formula	system	functional	total intrinsic atomic orbital charge on the outer waters [e]
[Cu(C<sub>6</sub>H<sub>5</sub>O<sub>3</sub>)(H<sub>2</sub>O)<sub>2</sub>] (solvent: water)	tetrahedral, singlet, ligand bound by 1 carbonyl O and 1 phenolic O; ligand, in any protonation state: maltolate	ωB97M-V/SMD//B3LYP-D4 with 12 explicit outer waters	-0.14